According to G0W0@r²SCAN, ZnIn3N4 (space group P-43m) (start: r²SCAN) has a G0W0 quasiparticle weight at the Fermi level (r2SCAN starting point) of 0.60, a quasiparticle band narrowing at the Fermi energy (G₀W₀ on top of r²SCAN) of 3 % and a r2SCAN+G0W0 occupied QP bandwidth of 5.90 eV. At the G0W0@r²SCAN level, cubic Cs3In5F12 (space group Im-3m) (start: r²SCAN) shows a G0W0 quasiparticle weight at the Fermi level (r2SCAN starting point) of 0.60, a quasiparticle band narrowing at the Fermi energy (G₀W₀ on top of r²SCAN) of -3 % and a r2SCAN+G0W0 occupied QP bandwidth of 2.33 eV. At the G0W0@r²SCAN level, monoclinic Sr2PbNbO6 (space group P21/c) (start: r²SCAN) shows a G0W0 quasiparticle weight at the Fermi level (r2SCAN starting point) of 0.58, a quasiparticle band narrowing at the Fermi energy (G₀W₀ on top of r²SCAN) of -5 % and a r2SCAN+G0W0 occupied QP bandwidth of 1.04 eV. According to G0W0@r²SCAN, tetragonal Ba2TaO4 (space group I4/mmm) (start: r²SCAN) has a G0W0 quasiparticle weight at the Fermi level (r2SCAN starting point) of 0.62, a quasiparticle band narrowing at the Fermi energy (G₀W₀ on top of r²SCAN) of 4 % and a r2SCAN+G0W0 occupied QP bandwidth of 1.33 eV. At the G0W0@r²SCAN level, rhombohedral Ta4C3SCl (space group R3m) (start: r²SCAN) shows a G0W0 quasiparticle weight at the Fermi level (r2SCAN starting point) of 0.73, a quasiparticle band narrowing at the Fermi energy (G₀W₀ on top of r²SCAN) of -7 % and a r2SCAN+G0W0 occupied QP bandwidth of 8.91 eV.